Simulation summary

Q: What does PBE0-D3(BJ) on r²SCAN+rVV10 geometries give for the reaction Si-N + CH3OH → Si-OCH3 + H-N of one molecule with one Si-N bond in Si2N2O in non-crystalline form (one representative 1.75 Å bond, attacked Si coordinated by 1 O and 3 N, leaving N by 3 Si at 87° and 134° to that bond) (remark: not checked against measurements; a learned potential made the glass; other bonds change too)?
A: The pre-reactive complex energy relative to the separated reactants (free molecule and empty glass) is -0.65 eV.

Q: What does RPBE//rev-vdW-DF2 give for the reaction SiHCl3* → SiHCl2* + Cl* on Si-terminated tetragonal MoSi2(112) precovered with 3.6 (Cp) per nm² (1.65 nm² of surface per periodic cell) (remark: the layer rearranges into a higher form than its reference, and a lower one may exist; the barrier may be too high, as the path starts above the reactants' lowest state; the search may have missed a lower arrangement of the layer; DFT didn't follow the whole path)?
A: The activation energy of the reverse reaction from the separately adsorbed products is 2.01 eV.

Q: What does PBEsol ΔSCF on r²SCAN+rVV10 geometries give for an Al atom (bonded to 2 C and Cl, and to N of the surface) of intact adsorbed AlMe2Cl on NH-terminated TiN(111) (1 ML of NH on the sites of the next N layer) (adsorption density 1.08 nm⁻²) (remark: its lab check passed, but had no case like this; an idealized termination; its calibration, in a metal, may not carry over; a bond of the surface opens)?
A: The binding energy of the Al 2p3/2 photoemission line (zero at the Fermi level, calibrated using one measured line) is 72.90 eV.

Task: estimate the RPBE//r²SCAN+rVV10 result for the reaction O-H* + O-GaCl2* → (O)2GaCl* + HCl (later ligand exchange; following O-H* + GaCl3 → O-GaCl2* + HCl; the grafted Ga is bonded to one O and two OH of the surface) on (010)-oriented β-Ga2O3 with a hydroxylated surface, 5.8 terminal and 5.8 bridge-bonded OH per nm² (cell cross-section 1.37 nm² parallel to the surface) (remark: r2SCAN+rVV10 missed its lab check on barriers; a lower path may exist; the saddle may be that of another motion).
Answer: energy barrier 1.12 eV, backward barrier from the adsorbed products 0.02 eV and overall energy barrier including desorption (largest rise from any state to a later one) 1.12 eV